Computed values

We ran r2SCAN+SOC on Sb at the As position (site 2 of 2) in Sc5As4Se (#12) (1 in 12) and found that its average DOS within approximately ±0.4 eV of the Fermi level is 0.232 states/eV per atom.
When a neutral missing Mo atom (site 5 of 8) in Mo8P5 (#6) (26-atom cell) is calculated with HSE06, the average DOS within approximately ±0.4 eV of the Fermi level is 0.437 states/eV per atom.
When TiCoNi2Al4 (P4/mmm) is calculated with HSE06, the average DOS within approximately ±0.4 eV of the Fermi level is 0.321 states/eV per atom.
When a neutral Zr interstitial in MgZr3C2 (P63/mmc) (36-atom cell) is calculated with HSE06, the average DOS within approximately ±0.4 eV of the Fermi level is 0.356 states/eV per atom.
When Hf3Zr4N7 (#146) is calculated with r2SCAN+rVV10, the average DOS within approximately ±0.4 eV of the Fermi level is 0.320 states/eV per atom.
We ran HSE06 on rock-salt TiN (Fm-3m) and found that its average DOS within approximately ±0.4 eV of the Fermi level is 0.331 states/eV per atom.
We ran MVS on Cu at the Cr position in WCr4Ga (#216) (1 in 16) and found that its average DOS within approximately ±0.4 eV of the Fermi level is 0.702 states/eV per atom.
We ran PBEsol on a neutral Mg antisite on the Ga site in MgZrGa2 (#123) (32-atom cell) and found that its average DOS within approximately ±0.4 eV of the Fermi level is 0.319 states/eV per atom.
When 5H-CaAlSi is calculated with LDA, the average DOS within approximately ±0.4 eV of the Fermi level is 0.352 states/eV per atom.
We ran HSE12s on Mo3Ga2B2 (#71) and found that its average DOS within approximately ±0.4 eV of the Fermi level is 0.523 states/eV per atom.
We ran WC on Ge at the As position (site 3 of 6) in ordered In0.5Ga1.5BAs3 (#6) (1 in 12) and found that its average DOS within approximately ±0.4 eV of the Fermi level is 0.145 states/eV per atom.
When a neutral missing Ta atom (14-fold site) in Ta3Ru4Cu (#47) (32-atom cell) is calculated with r2SCAN+rVV10, the average DOS within approximately ±0.4 eV of the Fermi level is 0.489 states/eV per atom.
We ran rVV10 on HfSeTe (#8) and found that its average DOS within approximately ±0.4 eV of the Fermi level is 0.226 states/eV per atom.
We ran r2SCAN on La2RhIn8 (P4/mmm) (remark: doubtful: the average over energy may be far from the value at the Fermi level itself, and can even change the other way) and found that its average DOS within approximately ±0.4 eV of the Fermi level is 0.396 states/eV per atom.
When HfTi2Mo9 (#71) is calculated with PBEsol, the average DOS within approximately ±0.4 eV of the Fermi level is 0.688 states/eV per atom, the G_H is 90.20 GPa, the Hill-averaged Young's modulus is 239.2 GPa, the highest phonon frequency at q = 0 for the cell used in the calculation is 288.9 1/cm, the formation energy referenced to the Immm phases of TiMo3 and HfMo3 is 4.876 meV atom⁻¹ and the Poisson's ratio (Voigt–Reuss–Hill average) is 0.326.
When Cd substituting for In (6-fold site) in NiIn3 (P42/mnm) (1 in 24) is calculated with HSE06, the average DOS within approximately ±0.4 eV of the Fermi level is 0.374 states/eV per atom.
When TiAl7 (P2/m) is calculated with PBEsol, the average DOS within approximately ±0.4 eV of the Fermi level is 0.485 states/eV per atom.
When Ca2RuIr3Si4 (P-4m2) is calculated with r2SCAN+SOC, the average DOS within approximately ±0.4 eV of the Fermi level is 0.427 states/eV per atom.
We ran OFR2 on AuAg5Zn6 (#2) (remark: doubtful: the k-mesh, or the interpolation on it, may be too coarse) and found that its average DOS within approximately ±0.4 eV of the Fermi level is 0.235 states/eV per atom.
We ran LDA on Cr at the Y position in AlB2-type yttrium diboride (1 in 8) and found that its average DOS within approximately ±0.4 eV of the Fermi level is 0.311 states/eV per atom, its spin polarization near the Fermi level is -7.92 %, its net spin magnetic moment per cell is 0.884 μB and its max. atomic spin moment m_s is 1.277 μB.
We ran PBEsol on a neutral Th-on-Pd antisite in Th2Pd2In (P4/mbm) (30-atom cell) and found that its average DOS within approximately ±0.4 eV of the Fermi level is 0.759 states/eV per atom.
When In at the Ga position (9-fold site) in CaNiGa6 (#123) (1 in 24) is calculated with r2SCAN+SOC, the average DOS within approximately ±0.4 eV of the Fermi level is 0.262 states/eV per atom.
We ran BEEF-vdW on Cu substituting for Pt (site 3 of 4) in HfPt9Sn2 (P4/mmm) (1 in 36) and found that its average DOS within approximately ±0.4 eV of the Fermi level is 0.279 states/eV per atom.
We ran PBEsol+D3(BJ) on Ag2Cu4O7F (#5) (far pair) and found that its average DOS within approximately ±0.4 eV of the Fermi level is 0.487 states/eV per atom.
We ran PBEsol on Rb substituting for Ba in BaNi3Ga2 (P-1) (1 in 4) and found that its average DOS within approximately ±0.4 eV of the Fermi level is 0.690 states/eV per atom.
When BaRh2In9 (#191) is calculated with LDA, the average DOS within approximately ±0.4 eV of the Fermi level is 0.318 states/eV per atom.
When a neutral missing In atom (site 2 of 8) in In8N5P3 (#6) (32-atom cell) is calculated with r2SCAN (remark: doubtful: a label or description may not fit the structure that was computed), the average DOS within approximately ±0.4 eV of the Fermi level is 0.136 states/eV per atom.
When Zr at the Hf position in Hf2CrB6 (#162) (1 in 6) is calculated with optB86b-vdW, the average DOS within approximately ±0.4 eV of the Fermi level is 0.276 states/eV per atom, the spin polarization near the Fermi level is 41.93 %, the net spin magnetic moment per cell is 5.886 μB and the max. atomic spin moment m_s is 1.908 μB.
We ran vdW-DF-C09 on a neutral Ir vacancy (site 1 of 3) in Ta3Ir5 (Cmmm) (32-atom cell) and found that its average DOS within approximately ±0.4 eV of the Fermi level is 0.690 states/eV per atom.
When TiMo2AlC2 MAX phase is calculated with LDA (remark: doubtful: the average over energy may be far from the value at the Fermi level itself, and can even change the other way), the average DOS within approximately ±0.4 eV of the Fermi level is 0.446 states/eV per atom.
We ran optB88-vdW on a neutral interstitial C atom in ZrNiSi (#44) (24-atom cell) and found that its average DOS within approximately ±0.4 eV of the Fermi level is 0.549 states/eV per atom.
We ran r2SCAN+SOC on Ge at the Pd position in B2 PdCu (1 in 16) (remark: doubtful) and found that its average DOS within approximately ±0.4 eV of the Fermi level is 0.550 states/eV per atom.